Simulation summary

| Formula | Symmetry | Case | Theory | Remark | Result |
|---|---|---|---|---|---|
| SnSb4Te7 | P-3m1 | at 300 K | r²SCAN+rVV10 | - | lattice contribution to the thermal conductivity 1.2 W/(m K); monoisotopic lattice thermal conductivity 1.3 W/(m K); lattice thermal conductivity of a polycrystal with 100 nm grains 1.1 W/(m K); lattice thermal diffusivity αL 1.0 mm²/s; constant-volume volumetric heat capacity ρc_v 1.25 MJ/(m³ K); anharmonic phonon line width in % of frequency (heat-capacity-weighted average) 3.5 |
| Ca2Ti7O16 | R-3 | at 300 K | r2SCAN meta-GGA | - | κL,a 2.8 W/(m K); lattice thermal conductivity κl in the b direction 2.8 W/(m K); κL along c 3.8 W/(m K) |
| PrHo3S6 | P21/m | at 300 K | r2SCAN meta-GGA | - | κL,a 2.6 W/(m K); lattice thermal conductivity κl in the b direction 4.5 W/(m K); κL along c 3.5 W/(m K) |
| KLa2NbO6 | C2/m | at 600 K | r2SCAN meta-GGA | - | lattice contribution to the thermal conductivity 2.2 W/(m K); monoisotopic lattice thermal conductivity 2.2 W/(m K); lattice thermal conductivity of a polycrystal with 100 nm grains 1.9 W/(m K); lattice thermal diffusivity αL 0.89 mm²/s; constant-volume volumetric heat capacity ρc_v 2.48 MJ/(m³ K); anharmonic phonon line width in % of frequency (heat-capacity-weighted average) 5.3 |
| YSc2N3 | Immm | at 300 K | r2SCAN meta-GGA | - | lattice contribution to the thermal conductivity 11 W/(m K); monoisotopic lattice thermal conductivity 11 W/(m K); lattice thermal conductivity of a polycrystal with 100 nm grains 7.3 W/(m K); lattice thermal diffusivity αL 4.2 mm²/s; constant-volume volumetric heat capacity ρc_v 2.62 MJ/(m³ K); anharmonic phonon line width in % of frequency (heat-capacity-weighted average) 2.3 |
| RbBiTe2 | R-3m | at 300 K | r²SCAN+rVV10 | - | lattice contribution to the thermal conductivity 1.6 W/(m K); monoisotopic lattice thermal conductivity 1.6 W/(m K); lattice thermal conductivity of a polycrystal with 100 nm grains 1.4 W/(m K); lattice thermal diffusivity αL 1.5 mm²/s; constant-volume volumetric heat capacity ρc_v 1.07 MJ/(m³ K); anharmonic phonon line width in % of frequency (heat-capacity-weighted average) 3.1 |
| NaTiO(AsO4) | P21/c | at 300 K | r2SCAN meta-GGA | - | κL,a 2.5 W/(m K); lattice thermal conductivity κl in the b direction 2.8 W/(m K); κL along c 2.6 W/(m K) |
| chromium(II,III) fluoride | C2/c | at 300 K | r²SCAN+U | - | lattice contribution to the thermal conductivity 4.0 W/(m K); monoisotopic lattice thermal conductivity 4.0 W/(m K); lattice thermal conductivity of a polycrystal with 100 nm grains 3.5 W/(m K); lattice thermal diffusivity αL 1.5 mm²/s; constant-volume volumetric heat capacity ρc_v 2.65 MJ/(m³ K); anharmonic phonon line width in % of frequency (heat-capacity-weighted average) 3.3 |
| Mn2VF6 | P42/mnm | at 300 K | r²SCAN+U | - | lattice contribution to the thermal conductivity 7.0 W/(m K); monoisotopic lattice thermal conductivity 7.0 W/(m K); lattice thermal conductivity of a polycrystal with 100 nm grains 5.5 W/(m K); lattice thermal diffusivity αL 2.5 mm²/s; constant-volume volumetric heat capacity ρc_v 2.77 MJ/(m³ K); anharmonic phonon line width in % of frequency (heat-capacity-weighted average) 2.6 |
| MgCrV(PO4)2F2 | P-1 | at 600 K | r²SCAN+U | - | lattice contribution to the thermal conductivity 3.9 W/(m K); monoisotopic lattice thermal conductivity 4.0 W/(m K); lattice thermal conductivity of a polycrystal with 100 nm grains 3.5 W/(m K); lattice thermal diffusivity αL 1.3 mm²/s; constant-volume volumetric heat capacity ρc_v 3.12 MJ/(m³ K); anharmonic phonon line width in % of frequency (heat-capacity-weighted average) 3.5 |
| Bi2Sn2Te5 | P-3m1 | at 300 K | r²SCAN+rVV10 | - | κL,a 1.8 W/(m K); lattice thermal conductivity κl in the b direction 1.8 W/(m K); κL along c 0.66 W/(m K) |
| AgIn3As2S2 | P-4m2 | at 600 K | r²SCAN+rVV10 | - | lattice contribution to the thermal conductivity 0.75 W/(m K); monoisotopic lattice thermal conductivity 0.75 W/(m K); lattice thermal conductivity of a polycrystal with 100 nm grains 0.68 W/(m K); lattice thermal diffusivity αL 0.48 mm²/s; constant-volume volumetric heat capacity ρc_v 1.56 MJ/(m³ K); anharmonic phonon line width in % of frequency (heat-capacity-weighted average) 7.5 |
| Ba2Sr2As2O | I4/mmm | at 300 K | r²SCAN+rVV10 | - | κL,a 2.0 W/(m K); lattice thermal conductivity κl in the b direction 2.0 W/(m K); κL along c 1.4 W/(m K) |
| SrMnO2I | Cmcm | at 600 K | r²SCAN+U | - | κL,a 1.6 W/(m K); lattice thermal conductivity κl in the b direction 0.60 W/(m K); κL along c 4.0 W/(m K) |
| silicon monotelluride | Cmc21 | at 300 K | r²SCAN+rVV10 | - | lattice contribution to the thermal conductivity 9.2 W/(m K); monoisotopic lattice thermal conductivity 9.7 W/(m K); lattice thermal conductivity of a polycrystal with 100 nm grains 6.4 W/(m K); lattice thermal diffusivity αL 7.2 mm²/s; constant-volume volumetric heat capacity ρc_v 1.29 MJ/(m³ K); anharmonic phonon line width in % of frequency (heat-capacity-weighted average) 0.79 |
| In3AlSb4 | I-42m | at 600 K | r²SCAN+rVV10 | - | lattice contribution to the thermal conductivity 4.7 W/(m K); monoisotopic lattice thermal conductivity 4.8 W/(m K); lattice thermal conductivity of a polycrystal with 100 nm grains 2.2 W/(m K); lattice thermal diffusivity αL 3.9 mm²/s; constant-volume volumetric heat capacity ρc_v 1.23 MJ/(m³ K); anharmonic phonon line width in % of frequency (heat-capacity-weighted average) 2.1 |
| LiSiON | Pca21 | at 300 K | r2SCAN meta-GGA | - | κL,a 24 W/(m K); lattice thermal conductivity κl in the b direction 13 W/(m K); κL along c 28 W/(m K) |
| MoN2 | P-6m2 | at 600 K | r2SCAN meta-GGA | - | lattice contribution to the thermal conductivity 72 W/(m K); monoisotopic lattice thermal conductivity 85 W/(m K); lattice thermal conductivity of a polycrystal with 100 nm grains 34 W/(m K); lattice thermal diffusivity αL 19 mm²/s; constant-volume volumetric heat capacity ρc_v 3.76 MJ/(m³ K); anharmonic phonon line width in % of frequency (heat-capacity-weighted average) 0.61 |
| BaAu2SiTe4 | I222 | at 300 K | r²SCAN+rVV10 | - | lattice contribution to the thermal conductivity 0.57 W/(m K); monoisotopic lattice thermal conductivity 0.57 W/(m K); lattice thermal conductivity of a polycrystal with 100 nm grains 0.50 W/(m K); lattice thermal diffusivity αL 0.47 mm²/s; constant-volume volumetric heat capacity ρc_v 1.22 MJ/(m³ K); anharmonic phonon line width in % of frequency (heat-capacity-weighted average) 4.8 |
| YAsTe | Pnma | at 600 K | r²SCAN+rVV10 | - | κL,a 2.6 W/(m K); lattice thermal conductivity κl in the b direction 3.5 W/(m K); κL along c 2.1 W/(m K) |
| UOBr3 | P42/mnm | at 300 K | r²SCAN+rVV10 | - | lattice contribution to the thermal conductivity 1.9 W/(m K); monoisotopic lattice thermal conductivity 1.9 W/(m K); lattice thermal conductivity of a polycrystal with 100 nm grains 1.7 W/(m K); lattice thermal diffusivity αL 1.4 mm²/s; constant-volume volumetric heat capacity ρc_v 1.31 MJ/(m³ K); anharmonic phonon line width in % of frequency (heat-capacity-weighted average) 3.8 |
| CaAu2F8 | I422 | at 300 K | r2SCAN meta-GGA | - | κL,a 2.1 W/(m K); lattice thermal conductivity κl in the b direction 2.1 W/(m K); κL along c 3.0 W/(m K) |
| TbAsSe | Pnma | at 300 K | r2SCAN meta-GGA | metallic, and in good metals electrons carry most of the heat; the lattice part leaves out scattering by electrons, so may be too high | lattice contribution to the thermal conductivity 5.9 W/(m K); monoisotopic lattice thermal conductivity 6.0 W/(m K); lattice thermal conductivity of a polycrystal with 100 nm grains 4.5 W/(m K); lattice thermal diffusivity αL 3.3 mm²/s; constant-volume volumetric heat capacity ρc_v 1.77 MJ/(m³ K); anharmonic phonon line width in % of frequency (heat-capacity-weighted average) 0.71 |
| SrNi2V2O8 | I41cd | at 300 K | r²SCAN+U | - | κL,a 1.8 W/(m K); lattice thermal conductivity κl in the b direction 1.8 W/(m K); κL along c 2.6 W/(m K) |